First-principles data

monoclinic ZrO2 in P21/c, Si on Zr's site next to a vacancy of O, charge +1, spin 1/2, on the O site with 3 Zr at a mean 2.09 Å, about C1 symmetry, nucleus: O with 1 Si at 1.70 Å and 3 Zr at 2.22 to 2.64 Å, 3.85 Å from the atom with the most spin by HSE06 (remark: this charge is never the stable one) → principal ¹⁷O hyperfine value (smallest in size) -6.66 MHz, principal ¹⁷O hyperfine value (middle in size) -7.02 MHz, principal ¹⁷O hyperfine value (largest in size) -17.3 MHz, core-polarization part of the isotropic ¹⁷O hyperfine coupling 1.99 MHz
cubic RuSi in Pm$\bar{3}$m, vacancy-mediated Au diffusion, on the Ru sublattice, in a pair with one Ru vacancy by RPBE on r²SCAN geometries (remark: not checked against measurements; an upper bound; activation energies built on it missed their lab check) → migration barrier (in all three dimensions) 3.57 eV, top of the highest hop in which the guest moves (above the lowest guest-vacancy pair) 1.86 eV
an extra Mo atom in amorphous sp²-bonded BN, charge +1, Fermi level at mid-gap, mean over cells' lowest sites by PBEsol on r²SCAN geometries (remark: not checked against measurements; the glass is a bond-switching model; the glass settled further in some cells; this method may prefer other sites) → solution energy (against bulk Mo) 2.51 eV, solution energy (against a free Mo atom) -4.61 eV
C_O + H near the interface of amorphous HfO$_{2}$ on amorphous In$_{3}$GaZn$_{2}$O$_{8}$, depth in a-In$_{3}$GaZn$_{2}$O$_{8}$ = 0.5 Å, relative to interface 1 by HSE06 (remark: one site in one model) → net spin moment (charge state +2) 1 μB, largest Hirshfeld spin of one atom, on C (charge state +2) 0.41 μB
3C-SiC in F-43m, Fe on Si's site, 3C polytype, charge +2, spin 1, about Td symmetry, nucleus: Fe with 4 C at 1.91 Å, part of the defect and with the most spin by PBEsol on HSE06 geometries (remark: transition-metal guests' couplings missed their lab check; may be spin-contaminated; the orbital term is left out, and may be large) → isotropic ⁵⁷Fe hyperfine coupling a -8.49 MHz, axial ⁵⁷Fe hyperfine coupling b (A∥ = a + 2b) 0.00 MHz
hexagonal Ta$_{2}$AlC in P6$_{3}$/mmc, vacancy-mediated K diffusion, on the Al sublattice, in a pair with one Al vacancy by r²SCAN (remark: this method missed its lab check) → activation energy of diffusion at a fixed vacancy concentration 0.49 eV
A-type La$_{2}$O$_{3}$, vanadium atom occupying a La lattice site, charge +1, spin 1/2, about Cs symmetry, nucleus: V with 4 O at 1.77 to 1.86 Å, part of the defect and with the most spin by DD-PBE0 on HSE06 geometries (remark: not checked against measurements) → quadrupole coupling eQVzz/h of ⁵¹V 7.59 MHz
cubic ordered Ga$_{0.875}$Al$_{0.125}$As in F$\bar{4}$3m, $\mathrm{S_{As}}$ defect, ordered alloy, 16e, first shell of 1 Al and 3 Ga at 2.45 Å on average, atoms exchanged with elemental reservoirs by rev-vdW-DF2 with HSE06 band edges (remark: not checked against measurements) → formation energy with Fermi level in mid gap -0.35 eV, most stable charge with Fermi level in mid gap 1 e
SiH$_{3}$SiHSiH$_{3}$ adsorbate on the NiSi(111) slab with mixed Ni–Si termination and a pre-existing Ni adlayer of 7.8 atoms/nm², 1.16 nm² of surface per periodic cell by rev-vdW-DF2 (remark: an adsorbed state may be short-lived) → shortest bond from adsorbate Si to surface Ni 2.31 Å, shortest bond from adsorbate H to surface Ni 1.54 Å, longest Si-H bond length within the adsorbate 1.82 Å, longest Si-Si bond length within the adsorbate 2.43 Å
1T-HfS$_{2}$ in P$\bar{3}$m1, $\mathrm{Ag_{i}}$ defect by r²SCAN+rVV10 with HSE06 band edges (remark: a lower state may be missing) → highest stable charge 1 e, lowest stable charge 0.00 e
α-cristobalite SiO$_{2}$(101) with 4.9 single Si-OH groups per nm², reaction O-GeMe3* + O3 → O-GeMe2(OOOMe)* (oxidant's insertion; following O-H* + GeMe4 → O-GeMe3* + CH4; the grafted Ge is bonded to one O of the surface), cell cross-section 1.63 nm² parallel to the surface by r²SCAN+rVV10 (remark: not checked against measurements; one determinant describes ozone poorly) → activation barrier (from the adsorbed state) 0.85 eV, transition-state energy (relative to the separated reactants) 0.57 eV, reverse barrier 3.10 eV, overall barrier (largest rise from any state to a later one) 0.85 eV
diffusion of the pair of substitutional S and a vacancy on Ti sites along the (011) twin boundary in C54 TiSi2, with a the shortest axis and c the longest by r²SCAN (remark: not checked against measurements; the defect's lowest form includes an antisite, and might come apart) → segregation energy from the same defect in bulk TiSi2 (negative if bound) -0.94 eV